First-principles data

Within HSE06 + one-dimensional multiphonon theory, a vacancy of C next to a vacancy of Si in 4H-SiC (space group P63mc) (on the hexagonal site of Si and the quasi-cubic site of C, net spin 2 μB at charge 0 and 1 μB at charge -1, in a metastable form at charge -1) (remark: the spin is unsure; other routes probably dominate; such values missed their lab check badly, and real capture can be far faster) is found to have a direct multiphonon hole capture cross-section at 300 K, charge state -1 of 2.4e-24 cm², a direct multiphonon hole capture cross-section at 150 K, charge state -1 of 2e-24 cm², a direct multiphonon hole capture cross-section at 450 K, charge state -1 of 6.6e-24 cm², a hole capture coefficient Cp at 300 K by direct multiphonon capture, initial charge state -1 of 2.2e-17 cm³/s and a thermal activation energy of σp near 300 K, hole capture by the defect in charge state -1 of 0.04 eV. A Sr-for-Hf substitution neighboring a H interstitial in monoclinic HfO2 (net spin 1 μB at charge 0 and 0 μB at charge -1) was studied in DD-r2SCAN + one-dimensional multiphonon theory with HSE06 coupling (remark: one charge is never the lowest (negative U); the host also self-traps holes; from an extrapolated curve; near or past the s-wave limit, so it only shows fast capture; such values missed their lab check badly, and real capture can be far faster), where its direct multiphonon hole capture cross-section at 300 K, charge state -1 equals 5.6e-14 cm². Within HISS + one-dimensional multiphonon theory with HSE06 coupling, Rh on Si's site in zinc-blende SiGe (space group F-43m) (an ordered alloy, net spin 0 μB at charge +1 and 1 μB at charge 0) (remark: the same atoms are lower as another defect; from an extrapolated curve; other routes probably dominate; such values missed their lab check badly, and real capture can be far faster) is found to have a direct multiphonon electron capture cross-section at 300 K, charge state +1 of 3.9e-24 cm² and a direct multiphonon hole capture cross-section at 300 K, charge state 0 of 1e-18 cm². N at a substitutional site neighboring a monovacancy in diamond cubic Si (space group Fd-3m, no. 227) (net spin 1 μB at charge 0 and 0 μB at charge -1) was studied in r2SCAN + one-dimensional multiphonon theory with HSE06 coupling (remark: the spin is unsure; such values missed their lab check badly, and real capture can be far faster), where its direct multiphonon electron capture cross-section at 300 K, charge state 0 equals 5.6e-14 cm². Within HISS + one-dimensional multiphonon theory with HSE06 coupling, Ir at a substitutional site in Ge-I (net spin 1 μB at charge 0 and 0 μB at charge -1) (remark: the spin is unsure; from an extrapolated curve; other routes probably dominate; such values missed their lab check badly, and real capture can be far faster) is found to have a direct multiphonon hole capture cross-section at 300 K, charge state -1 of 5e-17 cm². As on O's site in β-Ga2O3 (space group C2/m) (on the O site with 3 Ga neighbours at a mean 1.91 Å, net spin 1 μB at charge +2 and 0 μB at charge +1, in a metastable form at charge +1) was studied in r2SCAN + one-dimensional multiphonon theory with HSE06 coupling (remark: one charge is never the lowest (negative U); the host also self-traps holes; the repulsion is overstated; such values missed their lab check badly, and real capture can be far faster), where its direct multiphonon hole capture cross-section at 300 K, charge state +1 equals 6.7e-21 cm². Al on Ga's site next to a vacancy of O in InGaZnO4 (space group P2/m) (with its cations ordered, on the O site with 1 Ga + 3 In neighbours at a mean 2.15 Å, net spin 1 μB at charge +1 and 0 μB at charge 0, in a metastable form at charge 0) was studied in r2SCAN + one-dimensional multiphonon theory with HSE06 coupling (remark: one charge is never the lowest (negative U); the pair isn't bound at some charges; one charge would lose its carrier to a band; near or past the s-wave limit, so it only shows fast capture; such values missed their lab check badly, and real capture can be far faster), where its direct multiphonon electron capture cross-section at 300 K, charge state +1 equals 4.1e-16 cm². Zn on Si's site in beta-Si3N4 (space group P63/m) (net spin 1 μB at charge -1 and 0 μB at charge -2) was studied in DD-r2SCAN + one-dimensional multiphonon theory with HSE06 coupling (remark: from an extrapolated curve; near or past the s-wave limit, so it only shows fast capture; such values missed their lab check badly, and real capture can be far faster), where its direct multiphonon hole capture cross-section at 300 K, charge state -2 equals 3.5e-16 cm². Within DD-r2SCAN + one-dimensional multiphonon theory with HSE06 coupling, a Ru-for-Al substitution in α-Al2O3 (space group R-3c, no. 167) (net spin 3 μB at charge +2 and 2 μB at charge +1) (remark: depends on where the coupling is taken; such values missed their lab check badly, and real capture can be far faster) is found to have a direct multiphonon hole capture cross-section at 300 K, charge state +1 of 7e-22 cm². Within DD-r2SCAN + one-dimensional multiphonon theory with HSE06 coupling, In on Ga's site next to a vacancy of N in wurtzite GaN (space group P63mc) (net spin 1 μB at charge +2 and 0 μB at charge +1) (remark: such values missed their lab check badly, and real capture can be far faster) is found to have a direct multiphonon hole capture cross-section at 300 K, charge state +1 of 1.8e-19 cm². Within r2SCAN + one-dimensional multiphonon theory with HSE06 coupling, a Cr-for-Zr substitution in monoclinic ZrO2 (net spin 3 μB at charge -1 and 4 μB at charge -2) (remark: one vibration describes it poorly; the host also self-traps holes; from an extrapolated curve; other routes probably dominate; such values missed their lab check badly, and real capture can be far faster) is found to have a direct multiphonon hole capture cross-section at 300 K, charge state -2 of 7.3e-23 cm².